AM05 predicts that CuAl4 (space group R-3m, No. 166) has a DOS within ~0.2 eV of E_F of 0.378 states/eV per atom.